compound & symmetry & theory & DOS within ~0.4 eV of EF [states/eV per atom] \\
\hline
Au₄Ge₄Bi₃Sb & P3m1, No. 156 & TPSS & 0.462 \\